Simulation summary

When a free-standing (112) slab of tetragonal (P42/nmc) ZrO2 with 8 cation layers (top and bottom surfaces each with 3 HCl added per 37 Å², Miller indices of the 3.6 × 3.6 × 5.2 Å cell) is calculated with r2SCAN+rVV10 (remark: not checked against measurements; it may have no barrier to the lower form; only metastable), the mean QTAIM charge of the cations in cation plane 1 from the surface (top and bottom averaged) is 2.64 e, the mean QTAIM charge of the cations in cation plane 2 from the surface (top and bottom averaged) is 2.67 e, the mean QTAIM charge of the cations in cation plane 3 from the surface (top and bottom averaged) is 2.68 e and the mean QTAIM charge of the cations in cation plane 4 from the surface (top and bottom averaged) is 2.68 e. We ran r2SCAN+rVV10 on a slab model of the orthorhombic Pbcn HfO2 (100) surface (free-standing, 6 cation layers) (Miller indices referred to a 4.9 × 5.7 × 5.2 Å cell, clean surface) (remark: not checked against measurements) and found that its mean QTAIM charge of the cations in cation plane 1 from the surface (top and bottom averaged) is 2.54 e, its mean QTAIM charge of the cations in cation plane 2 from the surface (top and bottom averaged) is 2.66 e and its mean QTAIM charge of the cations in cation plane 3 from the surface (top and bottom averaged) is 2.67 e. When a free-standing (-101) film of 6 cation layers cut from monoclinic (P21/c) Hf0.5Zr0.5O2 (Hf and Zr in alternate planes, bare) is calculated with r2SCAN+rVV10 (remark: not checked against measurements), the mean QTAIM charge of the cations in cation plane 1 from the surface (top and bottom averaged) is 2.58 e, the mean QTAIM charge of the cations in cation plane 2 from the surface (top and bottom averaged) is 2.64 e and the mean QTAIM charge of the cations in cation plane 3 from the surface (top and bottom averaged) is 2.66 e.